Calculated properties

clean β-Ga₂O₃(010) surface, B atom (in B2H5; bonded to 4 H and B) of reacted B2H6 (split into B2H5 (on O) and H (on Ga)), coverage 0.73 per nm² / r²SCAN+rVV10 (remark: the surface is metastable, as it has a lower form; other products may be lower) / shortest bond length B-H 1.19 Å / longest bond length B-H 1.29 Å / bond length B-B 1.75 Å / height above the adsorbate-free surface's top heavy atom 2.9 Å